Simulation summary

GaB3P4 (Amm2), Imm2 order
functional: GFN1-xTB (tight binding)
E − E(P-43m ordering): 21.82 meV atom⁻¹